Computed values

At the r2SCAN level, an O atom (bonded to 2 Ga and 1 Zn at 1.85 to 1.94 Å) in a-InGaZnO₄ (pristine, quenched model 5) (remark: such values missed their lab check; a learned potential made the glass) shows a quadrupole coupling C_Q of ¹⁷O of 5.21 MHz and a field-gradient asymmetry η of 0.42.